crystal; space group; method; density [g/cm³]; E_hull (compound itself excluded from the hull) [meV per atom]; cohesive energy per atom [eV/atom]; density of states at the Fermi energy [per eV per atom]
Hf2MoGe2; P4/mbm; r2SCAN; 11.45; -2; 5.89; 0.269
In₅S₇; C2/m, #12; r2SCAN; 4.83; 84; 3.40; 0.09